First-principles data

When Ge_{Si} in fluorite-type CoSi₂ (space group Fm3̄m) is calculated with GGA-PBEsol (remark: not checked against measurements), the change in formation energy at a hydrostatic volume change of -1.5% is 50 meV, the change in formation energy at a hydrostatic volume change of +1.5% is -48 meV, the change in formation energy at -2% biaxial strain in the (001) plane is 53 meV, the change in formation energy at +2% biaxial strain in the (001) plane is -49 meV, the change in formation energy at -1% strain under uniaxial stress along [100] is 8 meV and the change in formation energy at +1% strain under uniaxial stress along [100] is -8 meV.
We ran transition-state theory on HSE06-D3(BJ)//r2SCAN+rVV10 on MoCl5 adsorbed on hydroxylated m-ZrO₂(1̄11), bridging OH coverage 4.5 nm⁻² (cell footprint 1.33 nm²) (remark: not checked against measurements; includes a rearrangement of the surface) and found that its Arrhenius activation energy of molecular desorption (250 °C) is 3.69 eV, its log10 of the rate constant of molecular desorption in s⁻¹ (150 °C) is -26.1, its log10 of the rate constant of molecular desorption in s⁻¹ (250 °C) is -17.7, its log10 of the rate constant of molecular desorption in s⁻¹ (350 °C) is -12.0 and its log10 of the rate constant of molecular desorption in s⁻¹ (450 °C) is -7.9.
When the SnBr + H channel of gas-phase SnHBr dissociation is calculated with CCSD(T)//ωB97X-D3(BJ) (remark: not checked against measurements), the bond dissociation energy at 0 K is 2.50 eV.
We ran HSE06-D3(BJ)//r2SCAN+rVV10 on the reaction OH* + AcOH → OAc* + H2O (AcOH = acetic acid) on amorphous Ta₂O₅ with 4.7 OH/nm² (cell footprint 1.27 nm²) (remark: not checked against measurements; one patch of a glass that a learned potential made; the slab has a lower form) and found that its reaction energy (from the separated reactants to the adsorbed products) is -1.16 eV, its reaction energy (from the separated reactants to the separated products) is -0.02 eV, its reaction energy (from the separated reactants to the separated products, with the surface annealed) is -0.28 eV and its desorption energy of the gaseous product is 1.14 eV.
We ran optB88-vdW//r2SCAN+rVV10 on the reaction Mo(MeCp)(CO)2(NO) → Mo(MeCp)(CO)(NO)* + CO (Mo(MeCp)(CO)2(NO) = dicarbonyl(methylcyclopentadienyl)(nitrosyl)molybdenum) at a full inhibitor layer of aniline (bound by aniline + OH* → C6H6N* + H2O; 4.5 per nm²) on amorphous Al₂O₃ with 7.2 OH/nm² (cell footprint 1.11 nm²) (remark: not checked against measurements; a structure isn't fully relaxed; a surface atom is drawn up, over an unknown barrier; from a constrained structure, not a true saddle; one patch of a glass that a learned potential made; the slab has a lower form) and found that its transition-state energy (relative to the separated reactants) is 5.58 eV, its activation barrier (from the adsorbed state) is 6.34 eV and its shift of the transition-state energy by the inhibitor (inhibited less uninhibited surface, each at its best site) is 5.54 eV.
We ran rev-vdW-DF2 on the band of the antisymmetric C-H stretch of CH3 bonded to O (4 modes per cell) at the reacting site after the step O-H* + Si(nPr)(OMe)3 → O-Si(nPr)(OMe)2* + MeOH on amorphous SiO2 with 4.1 OH per nm² (1.5 nm² cell) (remark: one small patch, and a learned potential made the glass; the product may have lower forms) and found that its mean length of the stretching bonds is 1.101 Å.
When the Σ3 [11̄0] asymmetric tilt grain boundary with boundary planes (110) and (114) in bcc W is calculated with RPBE (remark: not checked against measurements), the work of separation is 4.76 J/m².
When the gas-phase protolysis Pt(MeCp)(CH3)3 + HI → Pt(MeCp)(CH3)2I + CH4 is calculated with ωB97M-V//ωB97X-D3(BJ), the Eckart tunneling factor at the highest transition state (100 °C) is 1.9, the Eckart tunneling factor at the highest transition state (200 °C) is 1.4, the Eckart tunneling factor at the highest transition state (300 °C) is 1.3 and the Eckart tunneling factor at the highest transition state (400 °C) is 1.2.